Simulation summary

Calculations on the gas-phase reaction Sn(OMe)4 + NH3 → Sn(NH2)(OMe)3 + MeOH with r2SCAN-D4//PBE0-D3(BJ) (remark: not checked against measurements) yield a reaction enthalpy at 298 K of 18.5 kJ/mol.